Calculated properties

compound & symmetry & system & method & remark & result \\
\hline
CoSi & P2$_1$3, no. 198 & free-standing (100) slab, 1.1 nm thick,, 20 atomic layers, Co/Si termination on both surfaces, each cut 0.87 Å above the next Co/Si layer, ordered Cl adlayer on the top surface at 5.2 atoms/nm², T = 300 K, transport along the higher-conductance in-plane <100> direction & DFT-r2SCAN & not checked against measurements; magnetic here, unlike the bulk, perhaps spuriously; functionals differ widely on its moments & ballistic conductance per unit width 3.20 G₀/nm; area-normalized ballistic conductance 0.226 ×10¹⁵ S/m²; ballistic conductance per unit area relative to bulk 3.45; electrical conductivity normalized to the bulk value for the same constant relaxation time 4.98; relative contribution of the higher-conductance spin channel to the ballistic conductance 59 %; ballistic conductance relative to the clean film along the same crystal direction 0.892 \\
RhSi & Pnma & free-standing 0.93 nm thick (010) film, 6 atomic layers, 300 K, current along [100] & DFT-r2SCAN & not checked against measurements & G$_{ball}$/W (ΔE$_F$ = -0.2 eV) 2.72 G₀/nm; G$_{ball}$/W (ΔE$_F$ = -0.1 eV) 2.82 G₀/nm; G$_{ball}$/W (ΔE$_F$ = +0.1 eV) 3.25 G₀/nm; G$_{ball}$/W (ΔE$_F$ = +0.2 eV) 3.52 G₀/nm \\
TaSi$_2$ & P6$_2$22, no. 180 & free-standing (0001) slab, 1.09 nm thick,, 5 atomic layers thick, [11$\bar{2}$0] transport direction, T = 300 K & DFT-r2SCAN & not checked against measurements & G$_{ball}$/W (ΔE$_F$ = -0.2 eV) 8.06 G₀/nm; G$_{ball}$/W (ΔE$_F$ = -0.1 eV) 8.95 G₀/nm; G$_{ball}$/W (ΔE$_F$ = +0.1 eV) 9.11 G₀/nm; G$_{ball}$/W (ΔE$_F$ = +0.2 eV) 8.13 G₀/nm \\
Ni$_2$Al$_3$ & P$\bar{3}$m1, no. 164 & free-standing (11$\bar{2}$0) slab, 1.2 nm thick,, 6 atomic layers thick, [1$\bar{1}$00] transport direction, T = 300 K & PBEsol on rescaled r²SCAN geometries & not checked against measurements & ballistic conductance per unit width 8.83 G₀/nm; area-normalized ballistic conductance 0.570 ×10¹⁵ S/m²; ballistic conductance per unit area relative to bulk 0.942; electrical conductivity normalized to the bulk value for the same constant relaxation time 0.625 \\
Ag & Fm-3m & free-standing 1.19 nm thick (111) film, 5 atomic layers, with 6.9 O atoms/nm² adsorbed in an ordered layer on the top face, 300 K, current along [10-1] & DFT-r2SCAN & not checked against measurements; magnetic here, unlike the bulk, perhaps spuriously & G$_{ball}$/W (ΔE$_F$ = -0.2 eV) 8.43 G₀/nm; G$_{ball}$/W (ΔE$_F$ = -0.1 eV) 8.78 G₀/nm; G$_{ball}$/W (ΔE$_F$ = +0.1 eV) 9.87 G₀/nm; G$_{ball}$/W (ΔE$_F$ = +0.2 eV) 9.82 G₀/nm \\
TaN & Fm-3m & free-standing 0.22 nm thick (100) film, 1 atomic layer, 300 K, current along [001] & DFT-r2SCAN & not checked against measurements; magnetic here, unlike the bulk, perhaps spuriously & ballistic conductance per unit width 4.66 G₀/nm; area-normalized ballistic conductance 1.64 ×10¹⁵ S/m²; ballistic conductance per unit area relative to bulk 1.10; electrical conductivity normalized to the bulk value for the same constant relaxation time 0.760; relative contribution of the majority spin channel to the total ballistic conductance 53 % \\
AuAl$_2$ & Fm$\bar{3}$m, no. 225 & free-standing (100) slab, 2.9 nm thick,, 19 atomic planes, both outermost planes Al, [011] transport at 300 K & RPBE on rescaled r²SCAN geometries & not checked against measurements & ballistic conductance per unit width 27.9 G₀/nm; area-normalized ballistic conductance 0.733 ×10¹⁵ S/m²; ballistic conductance per unit area relative to bulk 1.05; electrical conductivity normalized to the bulk value for the same constant relaxation time 0.869 \\
NbSi$_2$ & P6$_2$22, no. 180 & free-standing (10$\bar{1}$0) slab, 0.79 nm thick,, [1$\bar{2}$10] transport at 300 K, 11-atomic-layer slab with two Si-terminated surfaces, each cleaved 0.66 Å above the underlying Si layer & PBEsol on rescaled r²SCAN geometries & not checked against measurements & G$_{ball}$/W (ΔE$_F$ = -0.2 eV) 3.92 G₀/nm; G$_{ball}$/W (ΔE$_F$ = -0.1 eV) 2.60 G₀/nm; G$_{ball}$/W (ΔE$_F$ = +0.1 eV) 2.25 G₀/nm; G$_{ball}$/W (ΔE$_F$ = +0.2 eV) 2.35 G₀/nm \\